Simulation summary

According to HSE06, interstitial O near the interface of amorphous Al2O3 on amorphous In3GaZn2O8 (2.3 Å into the amorphous Al2O3 from interface 1, bonded to 2 O at charge +2, bonded to 1 Al + 1 In + 1 Zn at charge -2) (remark: one site in one model; the defect moves or rebonds away from this site; its depth differs with its charge; this method missed its lab check; includes rebonding) has a vertical level above valence band of amorphous In3GaZn2O8 (charge +1 to 0) of 2.94 eV, a relaxation energy after the vertical transition (charge +1 to 0) of 1.87 eV and a mass-weighted displacement ΔQ between the charge states (+1/0) of 16.2 amu^½ Å.